First-principles data

| Formula | Symmetry | Theory | Remark | Formation energy [eV/atom] | lab value |
|---|---|---|---|---|---|
| AgInSn2 | P-3m1 | r2SCAN+D3(BJ) | doubtful: it includes the strain energy of another functional's geometry | 0.10 | - |
| Nb$_{2}$Zr$_{2}$SrBa$_{2}$O$_{12}$ | R$\bar{3}$m | SevenNet-0+D3(BJ) (machine-learned potential) | - | -3.07 | - |
| beta-diplatinum silicide | - | DFT-PBEsol | - | -0.67 | Pt2Si (I4/mmm): formation enthalpy -213.4 kJ/mol, or -0.73719 eV/atom |
| HfZrSnTe6 | P3m1 | PBE+D3(BJ) | - | -0.59 | - |
| Ca$_{2}$Sb$_{2}$Te$_{5}$ | P$\bar{3}$m1 | rev-vdW-DF2 | doubtful: it includes the strain energy of another functional's geometry | -0.79 | - |
| CuPtAg | P3m1 | PET-OMat-S (machine-learned potential) | - | -0.05 | - |
| MgGe$_{2}$TiO$_{5}$ | P3m1 | DFT (LDA) | doubtful: it includes the strain energy of another functional's geometry | -2.15 | - |
| YNbCu2Si4 | P4mm | DFT-PBEsol | - | -0.48 | - |